DFT results

According to harmonic transition-state theory on r²SCAN+rVV10//rev-vdW-DF2, the dissociation step *cyclo[C(CH<sub>2</sub>CH<sub>3</sub>)(SiCl)CHCHCHCH] → *C5H4Et + *SiCl on IrSi(011) (Si-terminated, axes b < a < c) (remark: the same calculation in rev-vdW-DF2 missed its lab check on barriers) has a log10 of the forward rate constant in s⁻¹ (200 °C) of 7.6, a log10 of the forward rate constant in s⁻¹ (300 °C) of 8.6, a log10 of the forward rate constant in s⁻¹ (400 °C) of 9.2 and a log10 of the backward rate constant in s⁻¹ (300 °C, per site at unit coverages) of 8.7.

At the DD-r²SCAN level, an arsenic-on-oxygen substitution (As<sub>O</sub>) in monoclinic HfO<sub>2</sub> (3-fold Hf-coordinated O site, mean distance 2.08 Å, total magnetic moment 0 μB for q = +1 and 1 μB for q = 0) (remark: it has rearranged away from the named sites; a lower electronic state was found; one charge is never the lowest (negative U); the host also self-traps holes; such barriers missed their lab check, and real ones can be far lower) shows a classical capture barrier from the configuration-coordinate curves (hole capture at charge 0) of 2.21 eV and a Marcus capture barrier (hole capture at charge 0) of 0.62 eV.

According to DFT-LDA, perovskite SrTiO3 with 1 Al for Ti and 1 F for O in 8 formula units (lowest arrangement found, stress-free, space group P1, pseudocubic axes a ≤ b ≤ c) (remark: the same calculation in PBEsol on the r2SCAN+rVV10 structure missed its lab check) has an optical permittivity along a of 5.82, an optical permittivity along b of 5.84 and an optical permittivity along c of 5.67.

According to PBE0-D3(BJ), the gas-phase reaction Ga(OMe)3 + NH3 → Ga(NH2)(OMe)2 + MeOH (remark: not checked against measurements; the saddle lies below the separated products; the reactants first form a complex; the barrier from the reactants' complex may be much higher) has an activation enthalpy at 298 K (one step, from separated reactants) of -34.1 kJ/mol and an activation entropy at 298 K and 1 bar (one step, from separated reactants) of -154 J/(mol K).

According to r²SCAN, the nitrogen-hydrogen pair (N<sub>O</sub>–H<sub>i</sub>) in monoclinic ZrO<sub>2</sub> in #14 (charge 0, on the O site with 3 Zr at 2.05 to 2.16 Å, atom: N with 1 H at 1.03 Å, 3 Zr at 2.13 to 2.22 Å and 3 O at 2.60 to 2.76 Å, part of the defect) has a Bader charge of N (ground state) of -1.53 e.

According to HSE06 on r²SCAN+rVV10 geometries, halite-structured Al<sub>0.75</sub>Sc<sub>0.25</sub>N with a cation-site Be occupancy of 18.8% and compensating nitrogen vacancies making up 6.25% of the N sublattice (no applied stress, one SQS realization with cell contents Al<sub>27</sub>Sc<sub>12</sub>Be<sub>9</sub>N<sub>45</sub>) (remark: the same calculation in r2SCAN+rVV10 missed its lab check) has an energy relative to the wurtzite phase of 123.1 meV per formula unit.

According to r²SCAN, interstitial fluorine (F<sub>i</sub>) in tetragonal GeO<sub>2</sub> has a distance from the F atom to its nearest neighbour, Ge (charge +1) of 1.87 Å and a distance from the F atom to its nearest neighbour, O (charge -1) of 2.13 Å.

At the r²SCAN level, interstitial C in β-MoSi2 in P6222 (remark: this charge state isn't settled) shows a distance from the C atom to its nearest neighbour, Si (charge +2) of 1.75 Å.

At the rev-vdW-DF2//r²SCAN+rVV10 level, the etch step (*Si)2(*SiCl)GeCl + HCl(g) → (*Si)(*SiCl)GeCl2 + *SiH (HCl breaking the Ge-Si back bond; Ge in place of the reacting Si atom) on Si(100)-(2×1) slab fully Cl-capped at the dimers, one Cl per dimer atom (surface unit cell of 1.18 nm²) (remark: r2SCAN+rVV10 missed its lab check on barriers; a lower path may exist) shows an activation barrier (from the adsorbed state) of 1.58 eV, a transition-state energy (relative to the separated reactants) of 1.42 eV, a reverse barrier of 0.99 eV and an overall barrier (largest rise from any state to a later one) of 1.58 eV.

At the r²SCAN level, nitrogen incorporated in place of oxygen in a low-density amorphous InGaZnO<sub>4</sub> network (mass density 4.75 g/cm³) (at an O site with original bond lengths of 1.86 and 1.89 Å (Ga–O) and 2.23 Å (In–O)) (remark: a learned potential made the glass; not checked against measurements, and a related check on crystals missed; a single hole may be bound too weakly; one site in one model; includes a lasting rearrangement of the glass) shows an effective correlation energy U of -0.30 eV.

At the ωB97M-V/SMD//B3LYP-D4 level, the intermediate in the aqueous cleavage of the Mo-O bond of MoO2(OH)-OMoO2OH (a cluster model of MoO3) by NH3 (3 further explicit waters, etchant at 1 mol/L, a path on which the metal first binds the new group; at this point: with the bond whole and a new group other than water on the metal) shows a Mo-O Wiberg bond order (bond to the leaving group) of 0.68, an intrinsic atomic orbital charge on the central Mo of 1.91 e, an intrinsic atomic orbital charge on the leaving O of -0.85 e and a Mo-N Wiberg bond order (new bond) of 0.36.

At the rev-vdW-DF2 level, MoH2(cyclo[CCHCHCHCH])Cp adsorbed on Mo(321) (remark: some starts fell apart, so it may be short-lived) shows a shortest bond from adsorbate Mo to surface Mo of 2.60 Å, a shortest bond from adsorbate C to surface Mo of 2.22 Å, a shortest bond from adsorbate H to surface Mo of 1.89 Å, a C-H bond length within the adsorbate of 1.14 Å, a longest Mo-C bond length within the adsorbate of 2.46 Å and a longest C-C bond length within the adsorbate of 1.54 Å.

At the ωB97X-D3(BJ) level, gaseous AlCl(NH2) (name: amidochloroaluminium) shows a zero-point energy of 0.729 eV, a lowest harmonic wavenumber of 176 cm-1 and a highest harmonic wavenumber of 3703 cm-1.

At the transition-state theory on r²SCAN+rVV10 level, the reaction SiMe2Cl2 → SiC2H6* + Cl* + Cl* (in which further bonds part too; SiMe2Cl2 = dichlorodimethylsilane) on bare Ru(0001) (1.01 nm² cell, gas at 10 Pa) (remark: this method missed its lab check on sticking probabilities; with estimated vibrations) shows a log10 of the prefactor of the reaction from the adsorbed state in s⁻¹ (250 °C) of 12.3 and a log10 of the rate constant of the reaction from the adsorbed state in s⁻¹ (250 °C) of 7.6.

According to HSE, a trivalent silicon center bonded to two Si and one O near the interface of (001) silicon with a SiO<sub>2</sub> interlayer capped by HfO<sub>2</sub> (model 2) (0.5 Å into the Si from interface 4, the lower (001) face of Si against SiO2, total charge 0, reaction: Si• + H2 → Si-H + H) (remark: one path at one site in one model; the released atom ends up bonded, not free; this method missed its lab check) has a forward barrier of 0.94 eV, a reverse barrier of 1.19 eV and a reaction energy (final less initial state) of -0.25 eV.

At the RPBE on rescaled PBEsol geometries level, a free-standing [10-10] NW (diameter 0.93 nm) of hexagonal Co in #194 (28 atoms per unit cell) (remark: not checked against measurements) shows an excess energy over the bulk crystal (0 K) of 0.669 eV/atom and an excess energy per nominal surface area (0 K) of 2.30 J/m².

According to transition-state theory on r²SCAN+rVV10, HfCl4 adsorbed on clean (111) facet of Rh (10 Pa gas pressure, 0.99 nm² cell) (remark: r2SCAN+rVV10's magnetism here may be an artefact) has a log10 of the equilibrium fractional coverage by the intact molecule, ignoring reactions (250 °C) of 0.0.

According to transition-state theory on RPBE//r²SCAN+rVV10, the etch step (*O)SiF3 + NH3(g) → *OH + SiF3(NH2)(g) (NH3 breaking the last Si-O back bond; once the site has reacted with 2 HF) on amorphous SiO<sub>2</sub> surface bearing 4.1 OH per square nanometer (Si site with initial Si-F bond lengths of 1.56, 1.57 and 1.57 Å and Si-O of 1.60 Å, cleavage of the 1.60 Å bond, 1.45 nm² surface cell) (remark: r2SCAN+rVV10 missed its lab check on barriers; a higher saddle may lie on the way; one patch of a glass that a learned potential made; one site of one small amorphous model; the surface is metastable, as it has a lower form) has a log10 of the rate of crossing the barrier in s⁻¹ (from the gas at 1 Torr, per free site, 250 °C) of -9.7, a log10 of the rate of crossing the barrier in s⁻¹ (from the gas at 1 Torr, per free site, 600 °C) of -5.1, a log10 of the rate constant of crossing the barrier in s⁻¹ (from the adsorbed state, 25 °C) of -11.8, a log10 of the rate constant of crossing the barrier in s⁻¹ (from the adsorbed state, 250 °C) of -1.1 and a log10 of the rate constant of crossing the barrier in s⁻¹ (from the adsorbed state, 600 °C) of 4.6.

According to r²SCAN-D4//ωB97X-D3(BJ), the gas-phase dissociative electron attachment e⁻ + 1,3-C4F6 → CF2CFCCF2⁻ + F (parent molecule: hexafluoro-1,3-butadiene) (remark: not checked against measurements) has a thermochemical threshold energy at 0 K of 2.31 eV.

According to HISS, one extra H2O molecule (intact or dissociated into two OH groups) in amorphous In-Ga-Zn-O (In:Ga:Zn = 2:1:2) (at a site beside a void where it rests at charge 0 as two hydroxyls, with O bonded to In at 2.19 Å, Zn at 2.24 Å, In at 2.28 Å, and O bonded to Zn at 2.07 Å, Zn at 2.15 Å, In at 2.23 Å, Fermi level at the conduction band minimum, against water vapour) (remark: a learned potential made the glass; not checked against measurements, and a related check on crystals missed; without dispersion; one site in one model) has a formation energy (charge 0) of -0.59 eV.

According to r²SCAN-D4//rev-vdW-DF2, solid Ga(dmap)2(Me) (crystalline molecular solid, P-1 symmetry, primitive-cell Z = 2) (remark: the same calculation in rev-vdW-DF2 missed its lab check on differences between like compounds; melting and decomposition are ignored; this method overstates metal-organics' vapor pressures, on average over tenfold) has a log10 of the vapor pressure in Pa (25 °C) of -0.1, a log10 of the vapor pressure in Pa (50 °C) of 1.2, a log10 of the vapor pressure in Pa (100 °C) of 3.3, a log10 of the vapor pressure in Pa (150 °C) of 4.8 and a sublimation temperature at a vapor pressure of 1 Torr of 344 K.

According to HSE, a peroxide-type STH defect (q = +2) in a-InGaZnO (In/Ga/Zn = 5/1/3) (on atoms within a few Å of an O site at the top of the valence band, originally bonded to Zn at 1.95 Å, Zn at 2.05 Å, In at 2.15 Å, In at 2.19 Å) (remark: a learned potential made the glass; not checked against measurements, and a related check on crystals missed; one site in one model) has a transition level below conduction band (+2/0) of 1.45 eV and a transition level above valence band (+2/0) of 0.78 eV.

According to scalar-relativistic CCSD(T), a pair of neutral Be and Fe atoms in vacuum (zero of energy at infinitely separated atoms, lowest electronic state obtained) (remark: not checked against measurements) has an interaction energy (1.6 Å apart) of 1.560 eV, an interaction energy (1.8 Å apart) of 0.459 eV and an interaction energy (2 Å apart) of 0.078 eV.

At the DD-PBE0 on r²SCAN+rVV10 geometries level, SrHfO<sub>3</sub> perovskite (1 Al replacing Hf, 1 H interstitial, 8-f.u. cell) (most stable of the configurations tested, unstressed, P1 space group) (remark: not checked against measurements) shows a calculated band gap of 6.30 eV.